Computed values

When a Σ3(112) grain boundary in W with Si for its tight atom is calculated with r2SCAN meta-GGA, the per-defect segregation energy is -0.389 eV, the EGB is 0.334 J m⁻², the grain boundary expansion is 1.15 Å and the resistance-area product is 2.044 fΩ m².